Simulation summary

| formula | symmetry | theory | Vzz at the Sc nucleus [×10²¹ V/m²] | electric field gradient asymmetry η at the scandium nucleus | magnitude of the Sc quadrupole coupling constant [MHz] | highest pure quadrupole resonance frequency of scandium [MHz] | Vzz at the Te nucleus [×10²¹ V/m²] | electric field gradient asymmetry η at the tellurium nucleus |
|---|---|---|---|---|---|---|---|---|
| ScPd8Te2 | Immm, no. 71 | r2SCAN meta-GGA | -0.71 | 0.73 | 3.79 | 0.766 | -1.95 | 0.64 |